ZrWO₄ [I4₁/amd] was studied in HSE, where its theoretical least direct gap equals 2.96 eV.
Within r²SCAN, NbNi₈ [I4/mmm] is found to have an absorption of a small sphere in water (400 to 700 nm) of 10 μm²/μm³ and an absorption of a small sphere in water (700 to 1350 nm) of 3.2 μm²/μm³.
RbAgMnCl₅ [C2/c] was studied in r2SCAN+U+rVV10, where its electron mass (along c) equals 0.43 m_e and its electron mass (along b) equals 45 m_e.
Cs₃YF₇ [Cm] was studied in HSE, where its sizes of the largest moments within atomic spheres (F) equals 0.48 μB.